Calculations on the reaction In-O + NH3 → In-NH2 + H-O of one molecule with one In-O bond in InGaZnO₄ (amorphous) (at one 2.09 Å bond picked for a low transition state, with the attacked In bonded to 5 O, and the leaving O to 1 Zn and 2 In at angles of 93° and 132° to the bond, before the molecule comes) with r2SCAN+rVV10 (remark: a learned potential made the glass) yield a partial charge of the attacked indium from Bader analysis of 1.92 e and a Bader charge of the leaving oxygen of -1.24 e.
Calculations on the reaction In-O + CH3OH → In-OCH3 + H-O of one molecule with one In-O bond in In₂O₃ (amorphous) (at one 2.05 Å bond picked as typical, with the attacked In bonded to 6 O, and the leaving O to 3 In at angles of 102° and 130° to the bond, in the product) with r2SCAN+rVV10 (remark: a learned potential made the glass; other bonds change too; the molecule falls apart with no barrier; the attacked bond doesn't fully break) yield a partial charge of the attacked indium from Bader analysis of 1.94 e, a Bader charge of the leaving oxygen of -1.29 e, a partial charge (Bader) on the molecule's O of -1.21 e and a net atomic charge of the transferred H from Bader analysis of 0.64 e.